First-principles data

gas-phase ligand-exchange reaction HfI$_{4}$ + TiCl$_{4}$ → HfClI$_{3}$ + TiCl$_{3}$I | ωB97X-D3(BJ) | singlet TS entropy with respect to the isolated reactants (step 1 of 2, 298 K, 1 bar) -157.2 J/(mol K) | ΔZPVE (TS minus isolated reactants, singlet PES, step 1 of 2) 1.0 kJ/mol
2H-AlN, pair made of Ca replacing Al and Ti replacing Al (CaAl–TiAl), charge -1, spin 1/2, about Cs symmetry, nucleus: Ca with 5 N at 2.18 to 2.93 Å, part of the defect, 3.11 Å from the atom with the most spin | DD-PBE0 on HSE06 geometries | calcium-43 NQCC -2.06 MHz | Voronoi spin population of the atom 0.003 electrons
a-InGaZnO (In:Ga:Zn = 3:1:1), Zn atom (bonded to 4 O; 3.91 Å from the defect) at an O vacancy (charge 0; the missing O was bonded to 3 In and 1 Zn; nearest metals In at 2.0 Å, In at 2.1 Å, Zn at 2.5 Å, In at 2.7 Å and Zn at 2.9 Å) | LAK on r²SCAN geometries (remark: such values missed their lab check; a learned potential made the glass; it may ionize in a larger cell) | zinc-67 quadrupolar coupling C_Q 15.7 MHz
O vacancy with added S near the amorphous HfO$_{2}$/amorphous In$_{2}$O$_{3}$ interface, 1.0 Å into the amorphous HfO2 from interface 1 | TASK (remark: one site in one model; one charge is only metastable; its depth differs with its charge; the same calculation in HSE06 missed its lab check) | (+3/+2) charge transition level above the a-In$_{2}$O$_{3}$ VBM -0.23 eV